r²SCAN+rVV10 gives the band of the bend of OH bonded to Si (mixed with the Si-O stretch of OH bonded to Si; the lower in wavenumber of 2 such; 2 modes per cell) at the reacting site after the step Hf-O-H* + AlMe3 → Hf-O-AlMe2* + CH4 (earlier: HfCl4 binds at O-H and loses Cl as HCl, then H2O replaces the grafted group's Cl with OH, releasing HCl (three times)) on SiO2(101) (α-cristobalite, 4.9 single silanols/nm²) (1.6 nm² cell) (remark: the product may have lower forms) a proportion of the band due to the named motion of 56 %.